fourth transition state in the aqueous cleavage of the Si-O bond of Si(NH2)3-OSiH3 (a cluster model of silicon oxynitride) by HF with H3PO4, 3 further explicit waters, etchant at 1 mol/L, its parts already together, associative path; at this point: Si-O forms and H transfer / ωB97M-V/SMD//B3LYP-D4 / Si–O(leaving group) Wiberg bond index 0.74 / IAO partial charge of the central Si 1.87 e / IAO partial charge of the leaving oxygen atom -1.01 e / bond order (Wiberg) of the nascent Si–O bond 0.05
reaction of Ru(OH)Cl₃ with H₂O to form Ru(OH)₂Cl₂ and HCl in the gas phase / r²SCAN-D4//ωB97X-D3(BJ) (remark: the same calculation in ωB97M-V missed its lab check on transition metals' reaction enthalpies) / enthalpy change from reactants to products at 298 K 14.2 kJ/mol
B-niobium pentoxide (space group C2/c), Co interstitial defect (Coᵢ) / DD-RSH-CAM (remark: a lower state may be missing; less sure for a partly filled d or f shell; an unsure finite-size correction; this method missed its lab check) / E(7+/3+) - E_VBM 1.03 eV / E_CBM - E(7+/3+) 3.79 eV
amorphous indium gallium zinc oxide with an atomic ratio of In:Ga:Zn = 3:2:1, O atom (bonded to 2 In and 1 Zn; to 2 In and 2 Zn without the defect; 2.52 Å from the defect) at interstitial H (charge -1; as H on metal; nearest metals Zn at 1.8 Å, In at 1.8 Å, In at 2.7 Å, Zn at 3.3 Å and Zn at 3.3 Å) / DFT-r2SCAN (remark: such values missed their lab check; a learned potential made the glass; usually not the lowest form at this charge; the sign means little, as η is near 1) / ¹⁷O quadrupole coupling C_Q (eQV_zz/h) 4.48 MHz / asymmetry η_Q of the quadrupole coupling tensor 0.97
SiO₂ (amorphous, low density), reaction Si-O + NH3 → Si-NH2 + H-O of one molecule with one Si-O bond, at one 1.61 Å bond picked as typical, with the attacked Si bonded to 4 O, and the leaving O to 2 Si at an angle of 146° to the bond, in the product / r²SCAN+rVV10 (remark: the glass is a bond-switching model) / QTAIM charge of the attacked Si center 3.22 e / Bader charge of the leaving oxygen -1.48 e / Bader charge of the nitrogen from the molecule -1.64 e / QTAIM charge of the transferred H atom 0.68 e
gas-phase reaction between MoOCl₃ and SiH₂Cl₂ yielding the addition product Mo(SiH₂ClO)Cl₄ / PW6B95-D3(BJ)//ωB97X-D3(BJ) (remark: not checked against measurements) / enthalpy change from reactants to products at 298 K -27.6 kJ/mol
amorphous In-Zn oxide (In:Zn = 5:1), O atom (neighbours Zn at 2.00 Å (which has 4 O), In at 2.11 Å (5 O), In at 2.19 Å (6 O), In at 2.41 Å (5 O); 3.24 Å from the defect) at an O vacancy (charge 0; the missing O was bonded to 3 In; nearest metals In at 1.7 Å, In at 1.8 Å, In at 2.1 Å, In at 3.5 Å and In at 3.8 Å) / r²SCAN with a full core hole (remark: such values missed their lab check; a learned potential made the glass; it may ionize in a larger cell) / shift in the O K-edge absorption threshold with respect to the same atom without the defect 0.06 eV / O K-edge absorption centroid shift relative to the same atom without the defect 0.02 eV
initially bare ZrN(100), after replacing 9.5 N per nm² by O, 0.84 nm² cell / r²SCAN+rVV10 / surface work function 3.61 eV / Φ(modified) − Φ(unmodified) 1.33 eV